Computed values

## GeSi2N4 (Pm), neutral N vacancy (site 3 of 8), 28-atom cell
HSE06 results
remark: doubtful
net magnetic moment of the simulation cell (spin only): 0.000 Bohr magnetons
max. atomic spin moment m_s: 0.000 Bohr magnetons

## NbMoS4, sheet
GFN1-xTB (tight binding) results
density of states within about 0.4 eV of the Fermi energy: 0.607 states/eV per atom

## monoclinic KAgSiO₃ (C2/c, monoclinic)
PBE+D3(BJ) results
remark: doubtful: it includes the strain energy of another functional's geometry
E_form: -1.83 eV atom⁻¹

## NaMnP (P4/nmm)
PBEsol results
a-axis length: 3.707 angstrom
cell parameter along the c axis: 7.024 angstrom
crystal density: 3.747 g/cm3
average nearest-neighbour interatomic distance: 2.471 angstrom
closest atom–atom distance: 2.268 angstrom
experiment: NaMnP (Cu2Sb type, P4/nmm): density = 3.13 g/cm³ (measured density)

## RuFe, (110) film, about 8 Å thick, with Os for the outermost Ru
LDA results
WF: 4.84 eV

## InGa3As4 (Cm), (010) surface, 10.2 Å film
PBE results
remark: doubtful: it includes the strain energy of another functional's geometry
E_surf: 0.42 J m-2

## antifluorite Li₂S
PBE results
a-axis length: 5.706 angstrom
crystal density: 1.643 g/cm3
average nearest-neighbour interatomic distance: 2.471 angstrom
closest atom–atom distance: 2.471 angstrom
experiment: a = 5.71 Å (fluorite, X-ray diffraction), density = 1.66 g/cm³ (given as specific gravity)

## D023 ZrAl3 (I4/mmm)
AM05 results
remark: doubtful
density of states within about 0.4 eV of the Fermi energy: 0.257 states/eV per atom

## monoclinic MgZn₂O₃(100) surface (C2/m, monoclinic), 13.4 Å thin film
PBE+D3(BJ) results
ionization potential: 4.54 eV

## monoclinic Cd₃Zn₂S₃Se₂ (Cm, monoclinic), bismuth atom occupying a sulfur lattice site (next to 1 Cd and 3 Zn), 1 out of 9
r2SCAN results
net magnetic moment of the simulation cell (spin only): 1 Bohr magnetons
max. atomic spin moment m_s: 0.413 Bohr magnetons

## cubic Be₃Mn(111) surface (Pm-3m, cubic), 7.4 Å thin film
PBEsol results
density of states within about 0.2 eV of the Fermi energy: 0.514 states/eV per atom
spin polarization near E_F: 1.03 %
max. atomic spin moment m_s: 0.029 Bohr magnetons

## rhombohedral NiClBr (R3m, rhombohedral), sheet, 1L
LDA results
net magnetic moment μ: 0.67 Bohr magnetons per atom

## tetragonal CrB(110) surface (I4₁/amd, tetragonal), 4.1 Å thin film
PBEsol results
remark: doubtful
E_surf: 3.34 J m-2

## tetragonal WGeSi (I4mm, tetragonal), antimony atom occupying a germanium lattice site, 1 out of 9
optB88-vdW results
remark: doubtful: it includes the strain energy of another functional's geometry
substitutional energy: 1.73 eV

## cubic RbZnH₃ (Pm-3m, cubic)
LDA results
calculated band gap: 0.00 eV

## rhombohedral Bi₂Te₃ (R-3m, rhombohedral), sheet, 1L
r²SCAN+D4 results
electron affinity: 4.34 eV
experiment: Bi2Te3 (R-3m): electron affinity = 5.2 eV